Q: What does HSE give for a Hg_{Hf} center in baddeleyite-type hafnium oxide (N↑ − N↓ equivalent to 0 μB at q = +2 and 1 μB at q = +1) (remark: the host also self-traps holes; such energies were too low in their lab check)?
A: The Franck-Condon photoionization energy for hole release from charge +2 is 2.12 eV.

Task: estimate the DD-r2SCAN result for a Hg_{Zr} center in monoclinic zirconia [P21/c, monoclinic] (total spin moment of 0 μB in the 0 charge state and 1 μB in the -1 charge state, with a metastable structure in the 0 charge state) (remark: a lower electronic state was found; one charge is never the lowest (negative U); the host also self-traps holes; such values missed their lab check).
Answer: Franck-Condon photoionization energy for hole release from charge 0 2.41 eV